one-shot HSE06 on r2SCAN+rVV10 orbitals and geometries predicts that a freestanding (001)-oriented monoclinic ZrO2 (P21/c) thin film with a thickness of 6 cation layers (2×1 cell, bare faces, 2 dysprosium in place of zirconium and 1 oxygen vacancy per 54 Å² cell, dopants in the first cation layer from the surface) (remark: the same calculation in r2SCAN+rVV10 missed its lab check; includes the doped film's leaving its phase with the dopants in the middle) has a segregation energy of Dy from the film's middle, negative if favorable of -0.184 eV per Dy.
PBEsol on r2SCAN+rVV10 geometries predicts that a freestanding (110)-oriented rutile TiO2 (P42/mnm) film 6 cation layers thick (2×1 cell, bare faces, 2 dysprosium in place of titanium and 1 oxygen vacancy per 38 Å² cell, dopants in the first cation layer from the surface) (remark: the same calculation in r2SCAN+rVV10 missed its lab check; includes a lasting rearrangement of the host) has a segregation energy of Dy from the film's middle, negative if favorable of -0.313 eV per Dy.